{"formula": "CuNi8PSi12Zn2", "sg": "#216", "xc": "PBEsol", "calculated density [g/cm3]": 5.49, "E_hull (compound itself excluded from the hull) [meV atom⁻¹]": 61, "D(EF) [per eV per atom]": 0.29}